First-principles data

Task: estimate the r2SCAN+rVV10 result for C<sub>14</sub>H<sub>14</sub>CdN<sub>2</sub>O<sub>5</sub>S<sub>2</sub> (C2/c, no. 15).
Answer: occupation n_2p per C atom 2.6, occupied C 2p band center relative to the valence band maximum -5.15 eV, occupation n_2p per O atom 4.8, occupied O 2p band center relative to the valence band maximum -3.30 eV, occupation n_3p per S atom 3.8 and occupied S 3p band center relative to the valence band maximum -2.52 eV

Q: What does r²SCAN give for Ni3VSe2S2 (Cmm2)?
A: The magnetic ordering (Curie) temperature is 233 K, the T<sub>ord</sub> (mean field) is 440 K, the T<sub>CW</sub> is 440 K and the bandwidth of spin-wave excitations is 444 meV.

Q: What does r2SCAN+rVV10 shifted to the HSE06 gap give for BaGdAgSe<sub>3</sub> (Cmcm, no. 63)?
A: The RI at 589 nm (along a) is 2.84, the real part of the refractive index for E ∥ b at 589 nm is 2.75 and the n (E ∥ c, λ = 589 nm) is 2.81.

Task: estimate the r²SCAN result for Hf<sub>2</sub>ZrP (Cmcm, no. 63).
Answer: plasma frequency 3.24 eV, rms Fermi velocity ⟨v_F²⟩^(1/2) 3.56 ×10⁵ m/s, bulk resistivity × electron mean free path 18.4 ×10⁻¹⁶ Ω m², minimum unscreened plasma frequency 2.27 eV, maximum plasma frequency 4.36 eV and ρλ product along the best axis 10.8 ×10⁻¹⁶ Ω m²